Calculated properties

HSE06 on r2SCAN geometries gives an O atom (bonded to 2 In and 1 Ga; 3.99 Å from the defect) at an O vacancy (charge 0; the missing O was bonded to 3 In and 1 Zn; nearest metals Zn at 1.6 Å, In at 1.9 Å, In at 2.5 Å, In at 2.9 Å and In at 3.1 Å) in amorphous In-Ga-Zn-O (In:Ga:Zn = 3:1:2) (remark: such values missed their lab check; a learned potential made the glass; it may ionize in a larger cell) a quadrupole coupling C_Q of ¹⁷O of 5.82 MHz.

LC-ωPBE-D3(BJ)/SMD//B3LYP-D4 gives the aqueous cleavage of the Ti-N bond of Ti(NH2)3-NHTi(NH2)3 (a cluster model of a nitrogen-rich nitride of Ti) by acid hydrolysis with H3O⁺ (explicit solvation by 3 extra waters, 1 molar etchant, hydrolytic mechanism) (remark: this method missed its lab check; the change with temperature is unreliable; the metal has fewer neighbors than in many solids, so may react far more easily than its film; the metal may hold too few waters; ωB97M-V's barriers on metals are below measured ones; forms with a further bridge, which can be much lower, were left out) a log10 of the Eyring rate per bond in s⁻¹ (80 °C, 1 mol/L of etchant) of 5.4 and a log10 of the Eyring rate per bond in s⁻¹ (160 °C, 1 mol/L of etchant) of 6.8.

r2SCAN+rVV10 predicts that layered hexagonal (held flat) ZnO with Mg on 16.7% of the cation sites (clamped to the wurtzite phase's (0001) plane at -1% biaxial strain, one quasi-random Zn40Mg8O48 cell) has a mean Bader charge of Zn of 1.29 e, a mean Bader charge of Mg of 1.74 e and a mean Bader charge of O of -1.37 e.

PBE0-D3(BJ)//ωB97X-D3(BJ) gives the gas-phase dissociative ionization e⁻ + NiPr → (CH3)2CN⁺ (rearranged) + H + 2 e⁻ (parent molecule: isopropylnitrene) (remark: not checked against measurements) a thermochemical threshold energy at 0 K of 7.47 eV.

r2SCAN on HSE06 geometries predicts that a pair made of magnesium at the gallium position and a missing oxygen atom in monoclinic Ga₂O₃ (charge 0, spin 1/2, on the O site with 3 Ga at a mean 1.91 Å and the Ga site with 6 O at a mean 2.00 Å, about C1 symmetry, nucleus: Ga with 5 O at 1.91 to 1.98 Å, 3.52 Å from the atom with the most spin) (remark: this charge is never the stable one; the isotropic part lacks core polarization; in a test radical the isotropic part was over 25% off the all-electron value) has an isotropic ⁶⁹Ga hyperfine coupling a of 91.7 MHz and an axial ⁶⁹Ga hyperfine coupling b (A∥ = a + 2b) of 7.10 MHz.

ωB97M-V/SMD//B3LYP-D4 gives the aqueous cleavage of the In-N bond of In(OH)2(H2O)-NHIn(OH)2(H2O) (a cluster model of InN) by H3PO4 (3 further explicit waters, etchant at 1 mol/L, a path on which the metal first binds the new group) (remark: this method missed its lab check; includes the metal's uptake of water; the metal may hold too few waters; forms with a further bridge, which can be much lower, were left out) a Gibbs energy of the reactant complex relative to the separated reactants (25 °C) of -75.0 kJ/mol, a Gibbs energy of the first transition state relative to the separated reactants (In-O forms, 25 °C) of -45.0 kJ/mol, a Gibbs energy of the first intermediate relative to the separated reactants (with the bond whole and a new group other than water on the metal, 25 °C) of -94.5 kJ/mol, a Gibbs energy of the second transition state relative to the separated reactants (In-O forms, 25 °C) of -63.8 kJ/mol, a Gibbs energy of the second intermediate relative to the separated reactants (with the bond whole and a new group other than water on the metal, 25 °C) of -83.8 kJ/mol and a Gibbs energy of the third transition state relative to the separated reactants (In-N breaks and H transfer, 25 °C) of -12.4 kJ/mol.

ωB97M-V//ωB97X-D3(BJ) predicts that the gas-phase dissociation B(SiMe3)Cl2⁻ → B(SiMe3)Cl⁻ + Cl (remark: not checked against measurements; a ground state's spin is unsure) has a dissociation energy at 0 K of 5.07 eV.

r2SCAN+rVV10 predicts that HfO₂ in the tetragonal P42/nmc structure with Al replacing 12.5% of the cations, charge-balanced by vacancies on 3.12% of the O sites (in-plane lattice fixed to the polar phase's (001) plane at +2% biaxial strain, most stable orientation of this phase, one Hf₂₈Al₄O₆₂ special quasirandom structure) (remark: the tetragonal cell is distorted, and is tetragonal only on average) has a volume per cation site of 33.67 Å³ and a mean in-plane stress (positive if tensile) of 4.7 GPa.

LDA gives yttrium- and gadolinium-doped Pca2_1 Hf₀.₅Zr₀.₅O₂ with the two dopants on 3.12% and 3.12% of the cation sites respectively and 1.56% of the O sites vacant for charge compensation (stress-free, single Hf₁₅Zr₁₅YGdO₆₃ special quasirandom structure, collective polarization reversal through the nonpolar tetragonal intermediate) (remark: not checked against measurements) a switching barrier of 41.1 meV per formula unit, an energy of the reversed state relative to the start, with the dopants left in place of 17.5 meV per formula unit and a spontaneous polarization (half the charge switched along c) of 51.1 μC/cm².

rev-vdW-DF2 predicts that an ordered monolayer of the sulfonic acid C8H18O3S (R-SO3H → RSO3* + H*, R = octyl, H* on a surface anion) on clean TiO₂ anatase (101) (packing density 3.45 molecules/nm², 2 per supercell) (remark: this kind of calculation missed its lab check; such changes were mostly too negative) has a change in work function on coating (the step in the vacuum level, with no band bending) of -0.85 eV.

HSE06 predicts that O interstitial in 3:1:1 (In:Ga:Zn) amorphous In-Ga-Zn oxide (at a site where it rests at charge 0 as a peroxide ion, with O bonded to In at 2.16 Å, In at 2.26 Å, In at 2.42 Å, and O bonded to In at 2.23 Å, In at 2.30 Å, In at 2.35 Å, Fermi level at the conduction band minimum, against ½O2) (remark: a learned potential made the glass; not checked against measurements, and a related check on crystals missed; one site in one model) has a formation energy (charge 0) of 0.70 eV and a formation energy (charge -2) of -0.12 eV.

a collision-limit estimate on ωB97M(2)//PBE0-D3(BJ) gives the gas-phase reaction InF3(PH3) → InF3 + PH3 (remark: not checked against measurements) a log10 of an upper bound on the high-pressure rate constant in s⁻¹ (200 °C) of 7.5, a log10 of an upper bound on the high-pressure rate constant in s⁻¹ (300 °C) of 9.1 and a log10 of an upper bound on the high-pressure rate constant in s⁻¹ (400 °C) of 10.2.

dielectric-dependent range-separated hybrid r2SCAN gives interstitial Li inside the layer in free-standing monolayer 2H-WSe2 (remark: a further charge may be stable) a highest stable charge of 0.00 e and a lowest stable charge of -1 e.

rev-vdW-DF2 gives adsorbed layer of Si atoms on Co/Si-terminated CoSi(100) (in-plane cell area 1.17 nm²) (remark: not checked against measurements; lies above a mixture of thinner and denser layers in rev-vdW-DF2) a mean formation energy per adsorbate (5.1 per nm², against SiH4(g) and H2(g)) of -0.40 eV, a mean formation energy per adsorbate (7.7 per nm², against SiH4(g) and H2(g)) of -0.40 eV and a mean formation energy per adsorbate (10.2 per nm², against SiH4(g) and H2(g)) of -0.40 eV.

r²SCAN predicts that polar orthorhombic (Pca21) Hf0.5Zr0.5O2 with Te on 12.5% of the cation sites (stress-free, one quasi-random Hf14Zr14Te4O64 cell, single domain, axis 1 the long one and 3 along the polarization as counted from fluorite) (remark: not checked against measurements) has an elastic constant C11 of 336 GPa, an elastic constant C22 of 342 GPa, an elastic constant C33 of 351 GPa, an elastic constant C23 of 118 GPa, an elastic constant C13 of 105 GPa and an elastic constant C12 of 142 GPa.

detailed balance with unit sticking on rev-vdW-DF2 gives AlClF₂* on Al/Ni-terminated NiAl(110) (remark: this method missed its lab check on binding energies) a log10 of the desorption rate constant in s⁻¹ (200 °C) of -2.2, a log10 of the desorption rate constant in s⁻¹ (300 °C) of 1.1 and a log10 of the desorption rate constant in s⁻¹ (400 °C) of 3.4.

HSE06 predicts that germanium on the nitrogen site in freestanding monolayer h-BN (remark: such sites, shapes and spins missed their lab check) has a net spin moment (charge -1) of 0.0 μB, a distance from the Ge atom to its nearest neighbour, B (charge -1) of 2.02 Å and a Bader charge of the Ge atom (charge -1) of 0.06 e.

rev-vdW-DF2 gives the dissociation step *Si(CH₃)₂ → *SiCH₃ + *CH₃ on the (110) facet of Mo (remark: not checked against measurements) a reaction energy (each species adsorbed separately) of -0.90 eV.

r²SCAN predicts that As on Si's site next to As on Si's site in diamond cubic Si (Fd-3m) (in its lowest form at each charge) (remark: the pair may not be bound) has a lowest principal value of the elastic dipole (positive if it expands the crystal) (charge +1, Fermi level at the valence band top) of 0.8 eV, a middle principal value of the elastic dipole (positive if it expands the crystal) (charge +1, Fermi level at the valence band top) of 0.8 eV and a highest principal value of the elastic dipole (positive if it expands the crystal) (charge +1, Fermi level at the valence band top) of 9.8 eV.

HSE06 on r2SCAN geometries gives an O atom (bonded to 1 In and 3 Zn; 3.45 Å from the defect) at an O vacancy (charge 0; the missing O was bonded to 2 In, 1 Ga and 1 Zn; nearest metals Ga at 1.6 Å, In at 1.8 Å, Zn at 2.3 Å, In at 2.7 Å and In at 3.5 Å) in amorphous In-Ga-Zn-O (In:Ga:Zn = 5:1:6) (remark: such values missed their lab check; a learned potential made the glass) a quadrupole coupling C_Q of ¹⁷O of -1.20 MHz.

HSE06 gives silicon at the oxygen position in sapphire (Al₂O₃) (q = +4, Si displaced from the lattice site on relaxation, similar to a vacancy–interstitial complex) an on-site force constant of Si (softest direction) of 7.0 eV/Å², an on-site force constant of Si (intermediate direction) of 32.6 eV/Å² and an on-site force constant of Si (stiffest direction) of 38.7 eV/Å².

optB88-vdW//rev-vdW-DF2 gives the (1 0 1) Ni₂Si surface (Pnma, orthorhombic) (outer planes as cut: Si/Ni/Ni/Ni at depths of 0.0/0.3/0.6/0.7 Å, axes: 5.0 × 3.7 × 7.0 Å) (remark: not checked against measurements) a work function of 5.13 eV. Experiment gives Ni2Si (Pnma) a work function of 4.94 eV.

PW6B95-D3(BJ)//ωB97X-D3(BJ) predicts that the reactant complex of the gas-phase ligand exchange RhCl(PF3)2 + Al(CH3)3 → Rh(CH3)(PF3)2 + Al(CH3)2Cl (singlet) (remark: not checked against measurements) has an enthalpy at 298 K relative to the separated reactants of -136.8 kJ/mol.

PBEsol ΔSCF on r2SCAN+rVV10 geometries gives an F atom (bonded to W, and to Zn of the surface) of intact adsorbed WF6 on clean amorphous InGaZnO₄ (θ = 0.86 nm⁻²) (remark: its lab check passed, but had no case like this; one small patch, and a learned potential made the glass; partly dissociated, with a bond stretched by over 18%; a bond of the surface opens) a core-level F 1s binding energy (from the vacuum level of the adsorbate-free surface, calibrated to one measured line) of 691.17 eV.